ZrCrCN [R3m, no. 160] (biaxially strained by -0.5% in the (0001) plane) was studied in DFT-LDA (remark: not the ground state), where its N(E) within ~0.2 eV of EF equals 0.654 states/eV per atom, its mean Fermi speed equals 2.729 10⁵ m/s, its spin polarisation of the electronic states near the Fermi level equals 51.01 % and its max. atomic spin moment ms equals 1.918 Bohr magnetons.